layered hexagonal MgMoN2 (11-20) / r2SCAN+rVV10 / semilocal ionisation potential IP = E_vac − E_V 3.27 eV / semilocal EA 2.41 eV
VTeSe (space group P3m1) / r2SCAN+rVV10 / mean atomic volume 23.4 Å3/atom
Bi4As2S3 (space group P-3m1) / r2SCAN+rVV10 / bulk modulus 44 GPa
Cu56Si8N (space group F-43m), spin polarisation off / r²SCAN / E_form 0.00 eV atom⁻¹